DFT results

IrZn8, thin (100)-oriented layer, thickness ≈ 8 Å, indexed as {110} in the underlying cubic cell, Ag substituted for the outermost Zn | r2SCAN | work function Φ 4.16 eV
HfRhPdSn (space group F-43m), neutral hafnium vacancy defect, simulation box of 32 atoms | PBEsol+DMFT | max. long-lived d moment (PM state) 0.083 μB | largest instantaneous d-shell moment m_inst 1.182 μB
ScRh2NiB (space group P4/mmm) | r2SCAN | lattice parameter along the a axis 4.099 Å | unit cell dimension c 3.857 Å
HfO2, (110) film, about 11 Å thick, with S for the outermost O | HSE06 | theoretical energy band gap 0.55 eV
Cu8In (space group I4/mmm), (100) surface, 7.8 Å film | r²SCAN+SOC (remark: doubtful: it includes the strain energy of another functional's geometry) | E_surf 1.57 J/m^2
LaNi2GeN (space group C2/c), neutral nickel vacancy defect, simulation box of 30 atoms | HSE06 | N(E) within ~0.4 eV of E_F 0.384 states/eV per atom
Sc3RhAu2 (space group P4/mmm) | HSE06 | theoretical energy band gap 0.00 eV
ZrTiNi2Ge2 (space group R3m), (11-20) slab, 8.1 Å slab | r2SCAN | E_vac − E_VBM 4.01 eV